Simulation summary

Formula, Space group, Case, Functional, Remark, Result, experiment
tetragonal Pb3O4, -, "Sb_{Pb} (6-fold site), 1 of 12 replaced", r²SCAN, -, calculated widest band gap in the vicinity of the Fermi level 1.003 eV; calculated highest occupied to lowest unoccupied eigenvalue gap 0.000 eV, "undoped Pb3O4 (red lead, P42/mbc): band gap 2.14 eV"
Ti2Ir6B, P4/mmm, -, HSE03, -, density of electronic states g(E) within roughly 0.4 eV on either side of the Fermi level 0.296 states/eV per atom, -
CaNiGa2, Cmcm, "(110) surface, 7.4 Å film", HSE, -, work function φ 3.97 eV, -
Mg4MnSTe4, I-4, -, r²SCAN, doubtful, effective mass of electrons 0.80 m_0, -
Ag3Cu2, R-3m, "(11-20) slab, d_slab = 11.1 Å", r²SCAN+D4, -, E_surf 1.33 J m-2, -
KCoCl3, P63/mmc, -, GGA-PBEsol, -, lowest zone-centre optic mode frequency (negative when imaginary) -116.8 1/cm, -
Ga4Al2P5As, P3m1, "neutral V_{Ga} (site 2 of 4), 36-atom supercell", r²SCAN, doubtful, net spin magnetisation per cell 0.980 μB, -
Na2AuCoO4, Amm2, -, optPBE-vdW, not the ground state, largest single-site spin moment (m_max) 1.508 μB, -
Sr2PtIn6, P-3m1, -, PET-OMat-S (machine-learned potential), -, bulk modulus B 44 GPa, -
CdZn4S2Se3, Imm2, "F_{S} (next to 4 Zn), 1 of 6 replaced", DFT-LDA, "doubtful: the moment doesn't fit the electron count, so bands are partly filled on this k-mesh", net spin magnetisation per cell 0.875 μB; largest single-site spin moment (m_max) 0.220 μB, -
ScZrRuIn, P4mm, "(110) slab, d_slab = 11.4 Å", DFT-LDA, doubtful: it includes the strain energy of another functional's geometry, E_surf 1.76 J m-2, -
MnFe2Ni2, C2/m, -, GGA-PBEsol, doubtful, density of electronic states g(E) within roughly 0.4 eV on either side of the Fermi level 1.359 states/eV per atom; spin polarization P close to the Fermi level -17.84 %; largest single-site spin moment (m_max) 1.355 μB, -
CsRhSe2, R3m, -, HSE, doubtful: it includes the strain energy of another functional's geometry, ΔH_f -0.87 eV atom⁻¹, -
CuBC4N4, P-43m, "Al_{N}, 1 of 16 replaced", DFT-LDA, doubtful, calculated widest band gap in the vicinity of the Fermi level 1.918 eV, -
Nb6Mo, C2/m, "(100) slab, d_slab = 15.3 Å", r²SCAN, -, E_surf 2.44 J m-2, -
InAl3P3As, Cm, "(010) slab, d_slab = 9.9 Å", mTASK, -, electron affinity χ 3.79 eV, -